DFT results

1. InBSb2 [R3m]: PET-OMat-S (machine-learned potential) (remark: without LO-TO splitting) highest-frequency Γ mode without LO–TO splitting 491 cm^-1
2. monoclinic La$_{6}$Sb$_{3}$PSe$_{2}$ [C2/m, No. 12]: DFT-PBEsol (remark: without LO-TO splitting) highest-frequency Γ mode without LO–TO splitting 226 cm^-1
3. Na2CrO4 [R-3], +0.5% biaxial strain in the (0001) plane: DFT-PBEsol (remark: without LO-TO splitting) highest-frequency Γ mode without LO–TO splitting 956 cm^-1
4. Ag5Pt2 [I4/mmm]: DFT-PBEsol (remark: without LO-TO splitting) highest-frequency Γ mode without LO–TO splitting 182 cm^-1
5. hexagonal La$_{3}$CuHfS$_{7}$ [P6$_{3}$, No. 173]: PET-OMat-S (machine-learned potential) (remark: doubtful: it relaxed to a cell whose proportions differ from the given one's by over 8%; without LO-TO splitting) highest-frequency Γ mode without LO–TO splitting 374 cm^-1
6. orthorhombic CsKHgPb [Ama2, No. 40]: DFT-PBEsol (remark: without LO-TO splitting) highest-frequency Γ mode without LO–TO splitting 136 cm^-1
7. cubic Mn$_{6}$PtAl [Pm-3, No. 200]: MACE-MPA-0 (machine-learned potential) (remark: without LO-TO splitting) highest-frequency Γ mode without LO–TO splitting 298 cm^-1
8. cubic MnCo$_{7}$ [Im-3m, No. 229]: DFT-HSE06 (remark: without LO-TO splitting) highest-frequency Γ mode without LO–TO splitting 314 cm^-1